| formula | space group | theory | frequency of the most intense IR-active phonon [cm^-1] | IR intensity of the most intense mode [km/mol] | total integrated IR intensity [km/mol] | highest polar longitudinal optical phonon frequency [cm^-1] |
|---|---|---|---|---|---|---|
| ScNbO4 | I41/a | r2SCAN | 610 | 2819 | 7943 | 831 |
| Sr2PdPtO6 | R-3 | r2SCAN | 554 | 4554 | 9819 | 599 |
| YbNbO4 | C2/c | r2SCAN and HSE06 | 570 | 1606 | 6725 | 856 |
| half-Heusler LiCdAs | No. 216 | r2SCAN | 264 | 601 | 1060 | 294 |
| orthorhombic TlBr2 | No. 52 | r2SCAN+rVV10 and r2SCAN | 182 | 47.8 | 230 | 207 |
| skutterudite Sn3Ir2Te3 | R-3 | r2SCAN+rVV10 and r2SCAN | 212 | 382 | 1670 | 236 |
| La2AgGaS5 | Cmc21 | r2SCAN | 201 | 818 | 4217 | 375 |
| tetragonal AgBiCr4O14 | No. 79 | r2SCAN | 823 | 8164 | 20784 | 1053 |
| trigonal Li2BaMg(PO4)2 | No. 147 | r2SCAN | 1013 | 3145 | 8352 | 1112 |
| monoclinic Zn2HfO4 | No. 12 | r2SCAN | 296 | 1880 | 5323 | 712 |
| hexagonal BaZnOTe | No. 186 | r2SCAN+rVV10 and r2SCAN | 281 | 912 | 1772 | 579 |
| orthorhombic (H3O)LiSO4 | No. 33 | r2SCAN | 2552 | 3086 | 14400 | 3019 |
| monoclinic YZrO3 | No. 5 | r2SCAN | 318 | 582 | 5756 | 631 |
| triplite (Mn2(PO4)F) | - | r2SCAN+U and HSE06 | 1009 | 972 | 4705 | 1133 |
| triclinic Ni3Mo2O8(SeO3) | No. 2 | r2SCAN+U and HSE06 | 559 | 3153 | 12214 | 1011 |
| rhombohedral CaMg2WO6 | No. 146 | r2SCAN | 499 | 2485 | 9139 | 804 |
| trigonal Sc2In4O9 | No. 165 | r2SCAN | 414 | 4447 | 12751 | 650 |
| monoclinic Ba3Fe2Ge4O14 | No. 5 | r2SCAN+U and HSE06 | 616 | 1957 | 15751 | 857 |
| vacancy-ordered double perovskite Rb2ZrCl6 | - | r2SCAN+rVV10 and r2SCAN | 315 | 1096 | 1510 | 355 |
| PbFCl-type BaHCl | - | r2SCAN | 723 | 2163 | 3294 | 996 |
| monoclinic SrCaMnGaO5 | No. 5 | r2SCAN+U and HSE06 | 582 | 1153 | 7486 | 770 |
| triclinic Tl2SiS3 | No. 2 | r2SCAN+rVV10 and r2SCAN | 490 | 712 | 2261 | 590 |
| trigonal Zn4B2S6O25 | No. 147 | r2SCAN | 1151 | 5019 | 28454 | 1477 |
| Ca2ZrSi4O12 | P21/m | r2SCAN | 910 | 2071 | 16670 | 1199 |